Simulation summary

Formula & Case & Method & Remark & Transition level above valence band of monolayer WS2 (-1/-2) [eV] \\
\hline
interstitially incorporated O close to where an amorphous HfO$_{2}$ film meets a single layer of WS$_{2}$ & 0.1 Å into the monolayer WS2 from interface 1, bonded to 1 S at charge 0, bonded to 1 H + 1 Hf at charge -2 & HISS & one site in one model; a metastable level in HSE06; the defect moves or rebonds away from this site; its depth differs with its charge; the same calculation in HSE06 missed its lab check & 0.17 \\